Computed values

## MgTi2O5 in Cmc21
r²SCAN results
static dielectric constant ε_0: 32.8
experiment: MgTi2O5 (pseudobrookite type, Cmcm): static permittivity = 16 (ceramic, 293 K, at 1 MHz)